[r2SCAN+rVV10] Al (110)/single-layer WS2 junction: ΔE_vac on adding the sheet = 0.163 eV
[r2SCAN+rVV10] Ir (110)/single-layer PbI2 junction (remark: the sheet didn't stay whole): ΔE_vac on adding the sheet = -0.684 eV
[r2SCAN+rVV10] 1T-TaS2/single-layer GeSe junction: ΔE_vac on adding the sheet = -0.376 eV
[r2SCAN+rVV10] Mg (10-10)/single-layer InSe junction: ΔE_vac on adding the sheet = 0.499 eV
[r2SCAN+rVV10] monolayer BiOI on VSe2: ΔE_vac on adding the sheet = -0.121 eV
[r2SCAN+rVV10] Rh (110)/single-layer SnO junction: ΔE_vac on adding the sheet = -0.045 eV
[r2SCAN+rVV10] CoSi2 (111)/single-layer SnS2 junction: ΔE_vac on adding the sheet = -0.310 eV
[r2SCAN+rVV10] AuAl2 (111)/single-layer PtSe2 junction: ΔE_vac on adding the sheet = 0.514 eV